DFT results

ScBaGeF in P4/nmm, +1% isotropic strain within the (110) plane; PBEsol (remark: doubtful); mean high-frequency relative permittivity: 9.274; long-wavelength refractive index n∞ averaged over polarisation directions: 3.045